formula; symmetry; functional; density of states N(E) averaged over approximately EF ± 0.2 eV [states/eV per atom]
C1 Ge1 Si6; P3m1, No. 156; HSE06; 0.026